At the r²SCAN level, RbKHgSb (P-3m1) shows an enthalpy of formation of -0.36 eV per atom.
At the r²SCAN level, Ti3MoSi2 (P-3m1) shows an enthalpy of formation of -0.59 eV per atom.
According to HSE, Ag3NiIr2 (C2/m, no. 12) has an enthalpy of formation of 0.42 eV per atom.
According to PET-OMAD-S (machine-learned potential), CdHg3S2TeSe (Imm2) (Imm2 order with 50% unlike pairs) has an enthalpy of formation of -0.25 eV per atom.
According to HSE, ZnAu3La4 (Pmm2, no. 25) has an enthalpy of formation of -0.70 eV per atom.
According to GGA-PBEsol, CaAgTe2 (P4/mmm) has an enthalpy of formation of -0.70 eV per atom.
According to r2SCAN-L, In2Ru (P4/mmm, no. 123) has an enthalpy of formation of -0.13 eV per atom.
At the LDA level, ZrS2O6 (P-3m1, no. 164) shows an enthalpy of formation of -2.24 eV per atom.
At the LDA level, Al2AgNi (Fm-3m, no. 225) shows an enthalpy of formation of -0.32 eV per atom.
At the PET-OMAD-S (machine-learned potential) level, Hg3CdBe3S7 (R3m, no. 160) shows an enthalpy of formation of -0.52 eV per atom.
At the r²SCAN level, antifluorite PbMg2 shows an enthalpy of formation of -0.18 eV per atom. When it is measured, the formation enthalpy is -52.7 kJ/mol (fluorite, 298 K).
At the r²SCAN level, AgCuPd6Fe2 (Cm, no. 8) shows an enthalpy of formation of -0.10 eV per atom.
At the BEEF-vdW level, SnCoMnHf (F-43m, no. 216) shows an enthalpy of formation of -0.22 eV per atom.
According to RPA@r2SCAN, RuCrTi2N4 (P-6m2, no. 187) has an enthalpy of formation of -0.61 eV per atom.
At the GGA-PBEsol level, Zn5Mg2O7 (Imm2, no. 44) (Imm2 configuration, 29% heteroatomic pairs) shows an enthalpy of formation of -1.83 eV per atom.
According to HSE, TiSn2S3Te3 (P3m1, no. 156) (remark: doubtful: it includes the strain energy of another functional's geometry) has an enthalpy of formation of -0.48 eV per atom.